Simulation summary

## VO₂(R), (001) facet, d_slab = 4.2 Å
vdW-DF results
net magnetic moment μ: 0.1 μB/atom

## FePt₂Ni (Pmmm, #47)
GGA-PBE results
net magnetic moment μ: 1.0 μB/atom